* diamond (carbon), B substitutional (B_C), uncharged, spin moment 1 μ_B per defect, 1e20 defects per cm³: r2SCAN + T-matrix and Boltzmann transport (remark: this method missed its lab check; leaves out scattering by the defect's spin or reorientation; the change in the bonds probably reaches beyond the atoms calculated; rough, as its electronic state depends on the k-points; the force constants are rough; sensitive to a small gap between the defect's levels) k_L (T = 300 K, boundary scattering length 20 nm) 71.2 W m-1 K-1, k_L (T = 300 K, boundary scattering length 100 nm) 244 W m-1 K-1, k_L (T = 300 K, boundary scattering length 1000 nm) 698 W m-1 K-1
* MoOCl4 adsorbed on silicon (100)-(2×1) with one OH and one H on every dimer, the OH groups lined up on the same side of the row, coverage 0.85 per nm², reacted: split into MoCl4 (on O) and O (on Si), 1 Mo-O bond opened: rev-vdW-DF2//r2SCAN+rVV10 (remark: not checked against measurements; other products may be lower) reactive adsorption energy relative to the gas-phase molecule (negative = exothermic) -2.28 eV
* 4H-carborundum, Mg dopant on a Si site (Mg_Si), 4H polytype, charge -1, spin 1/2, on the quasi-cubic site of Si, about Cs symmetry, nucleus: Si with 4 C at 1.86 to 1.89 Å, 1.86 Å from the atom with the most spin: r2SCAN on HSE06 geometries site spin magnetisation (Voronoi-cell integration) 0.002 electrons
* aqueous cleavage of the As-O bond of As(OH)2-OAs(OH)2 (a cluster model of the native oxide of a III-V compound of As) by HF, explicit solvation by 3 extra waters, 1 molar etchant, direct channel, not via an adduct: r2SCAN-D4/SMD//B3LYP-D4 (remark: this method missed its lab check; the change with temperature is unreliable) log₁₀(k_TST/s⁻¹) per bond (80 °C, [etchant] = 1 M) 2.6
* (Lu, Ta) co-doped monoclinic Hf0.5Zr0.5O2 (P21/c) with 6.25% Lu and 6.25% Ta on the cation sites, σ = 0, single SQS configuration, Hf14Zr14Lu2Ta2O64: r2SCAN+rVV10 (remark: not checked against measurements) VRH bulk modulus 177 GPa, Hill shear modulus, G_H 97 GPa
* amorphous form of InGaZnO4, O vacancy (charge +1; the missing O was bonded to 1 In, 1 Ga and 1 Zn; nearest metals Ga at 1.9 Å, Zn at 2.3 Å, In at 2.5 Å, Zn at 3.2 Å and In at 3.4 Å): HSE06 (remark: not checked against measurements; a learned potential made the glass; it may ionize in a larger cell) energy of charge state q minus the mean energy of states q−1 and q+1 (q is never stable when positive) 0.70 eV
* the gas-phase reaction AlHI2 → AlI2 + H: r2SCAN-D4//PBE0-D3(BJ) (remark: not checked against measurements) heat of reaction, ΔH, at 298 K 316.7 kJ/mol
* a free-standing (01-12) film of 6 cation layers cut from α (corundum, R-3c) Al2O3, indexed on a 4.8 × 4.8 × 13.0 Å cell, bare: r2SCAN on r2SCAN+rVV10 geometries (remark: not checked against measurements) surface energy γ (mean of both faces) 2.0 J m⁻², energy relative to the bulk α (corundum, R-3c) phase 495.3 meV per cation, absolute value of the vacuum-level discontinuity across the film 0.01 eV